Calculated properties

initially bare amorphous HfO2, then modified (O replaced by 2 F: 10.0 per nm²), recoil ejection of HfF from the surface, kick along the outward normal to the group HfF as a whole with ligands that it shared with its neighbours, which has 3 Hf-O, 2 Hf-F and 1 F-Hf bonds to the surface and whose Hf lies 3.39 Å below the highest atom, 1.19 nm² cell at 0 K, one trajectory after a recoil of 18.36 eV, the departing fragment being the kicked atoms with any ligands that hung on them, less any that have broken away by r2SCAN molecular dynamics (remark: may be off, as the trajectory didn't conserve energy well; a learned potential made the glass) -> rise of the departing fragment (at 129.86 fs) 3.53 Å, rise of the departing fragment (at 157.31 fs) 4.02 Å, rise of the departing fragment (at 187.69 fs) 4.53 Å, rise of the departing fragment (at 219.02 fs) 5.02 Å, rise of the departing fragment (at 255.69 fs) 5.51 Å, rise of the departing fragment (at 296.16 fs) 6.01 Å